First-principles data

When ScInTe2 (R-3m) is calculated with DFT-HSE06, the heat of formation is -0.99 eV atom⁻¹.
When orthorhombic Sc4NS3 (Cmmm, no. 65) (spin-orbit: if heavy) is calculated with r²SCAN with the coupling to phonons, the electronic heat capacity coefficient calculated with r2SCAN, after any correction for spin-orbit interaction is 9.61 mJ/(mol K²).